[DFT (LDA)] stannite Cu₂HgSe₄Sn (remark: doubtful: it includes the strain energy of another functional's geometry): formation energy from the elements = -0.2 eV/atom
[DFT-HSE06] La2FeCoCGe2 (Cm) (remark: doubtful: it includes the strain energy of another functional's geometry): formation energy from the elements = -0.3 eV/atom
[optPBE-vdW] BaAuZnIn (R3m) (remark: doubtful: it includes the strain energy of another functional's geometry): formation energy from the elements = -0.4 eV/atom
[DFT-r2SCAN] BaCo2F6 (P-31m): formation energy from the elements = -2.9 eV/atom
[r2SCAN+D3(BJ)] Ni₂PTe₂ (P6₃/mmc, No. 194): formation energy from the elements = -0.3 eV/atom
[DFT-HSE06] Sc7Ge2Te2 (Imm2) (remark: doubtful: it includes the strain energy of another functional's geometry): formation energy from the elements = -0.9 eV/atom
[DFT-PBEsol] ordered Sc₂Te₀.₂₅Se₀.₇₅ (Amm2, No. 38): formation energy from the elements = -1.0 eV/atom
[DFT-PBEsol] NiAg2Al4 (I4mm): formation energy from the elements = -0.2 eV/atom
[DFT-r2SCAN] Au₂Ba₅O₈ (I4/mmm, No. 139): formation energy from the elements = -2.2 eV/atom
[SevenNet-l3i5 (machine-learned potential)] ordered AuAsSe₀.₇₅S₀.₂₅ (P1, No. 1) (remark: doubtful: it includes the strain energy of another functional's geometry): formation energy from the elements = 0.0 eV/atom
[DFT-r2SCAN] AlCu₁₂Ti₃ (Fmm2, No. 42): formation energy from the elements = -0.1 eV/atom
[MS1] Cu₄PdPt₅ (P2/m, No. 10) (remark: doubtful: it includes the strain energy of another functional's geometry): formation energy from the elements = -0.1 eV/atom